Task: estimate the DFT-PBEsol result for the (11-20) surface plane of CdMgSe2 (space group #160) (6.5 Å slab).
Answer: ionization potential 5.85 eV

Task: estimate the DFT-PBEsol result for a film with its surfaces parallel to the (0001) planes of Si3N4 (roughly 7 angstroms thick).
Answer: ionization potential 5.81 eV